Calculated properties

At the r2SCAN+SOC level, a cubic IrRhZnSn(110) slab (No. 216) (11.0 Å thin film) shows a work function of 4.90 eV.
At the r2SCAN+SOC level, a hexagonal Mg<sub>2</sub>RhAl<sub>3</sub>(10-10) slab (No. 194) (13.6 Å thin film) shows a work function of 3.83 eV.
At the WC level, an orthorhombic Sc<sub>5</sub>HfZn<sub>6</sub>(010) slab (No. 65) (7.0 Å thin film) shows a work function of 3.03 eV.
At the HSE06 hybrid DFT level, a tetragonal LaNi<sub>4</sub>Si<sub>2</sub>(101) slab (No. 140) (7.7 Å thin film) shows a work function of 3.42 eV.
According to HSE06 hybrid DFT, a trigonal SrCaAu<sub>2</sub>Sn<sub>2</sub>(11-20) slab (No. 164) (9.6 Å thin film) has a work function of 3.87 eV.
At the HLE17 level, a (001) thin film of Zr<sub>3</sub>As<sub>2</sub> (roughly 10 Å in thickness, outermost Zr sites occupied by Ta) shows a work function of 4.61 eV.
According to r2SCAN meta-GGA, a tetragonal WCo<sub>5</sub>Al<sub>4</sub>(110) slab (No. 123) (3.9 Å thin film) has a work function of 4.51 eV.
According to WC, a monoclinic BaRuCoO<sub>5</sub>(010) slab (No. 15) (9.3 Å thin film) (remark: doubtful) has a work function of 3.85 eV.
At the r2SCAN+rVV10 level, an orthorhombic Zr<sub>4</sub>N(110) slab (No. 64) (5.6 Å thin film) shows a work function of 3.40 eV.
According to HSE06 hybrid DFT, a tetragonal Zr<sub>4</sub>TiIn<sub>3</sub>(100) slab (No. 139) (8.7 Å thin film) has a work function of 3.80 eV.
According to HSE12s, a tetragonal VAu<sub>8</sub>(001) slab (No. 139) (6.0 Å thin film) (remark: not the ground state; doubtful) has a work function of 4.71 eV.
According to HSE06 hybrid DFT, a tetragonal Y<sub>5</sub>Sn<sub>3</sub>(101) slab (No. 140) (10.8 Å thin film) has a work function of 3.39 eV.